First-principles data

HSE06 + SOC run on hexagonal SrGaSbO (P63mc), electron transport finished: thermoelectric power (TEP) at 600 K with doping of 1e+18 per cubic centimetre = -622 uV/K, thermoelectric power (TEP) at 600 K with doping of 1e+19 per cubic centimetre = -424 uV/K, thermoelectric power (TEP) at 600 K with doping of 1e+20 per cubic centimetre = -234 uV/K, thermoelectric power (TEP) at 600 K with doping of 1e+21 per cubic centimetre = -83 uV/K